DFT results

| compound | space group | functional | formation energy [eV/atom] |
|---|---|---|---|
| CsScHf3O8 | Cm | r2SCAN0 | -3.62 |